Compound  Symmetry  Method  Work function φ [eV]
(0001)-oriented trigonal LiTa2S4 surface  P-3m1, no. 164  r2SCAN+rVV10  5.92
(10-12)-oriented hexagonal NaLuPt6Au2B2 surface  P6/mmm, no. 191  r²SCAN  4.63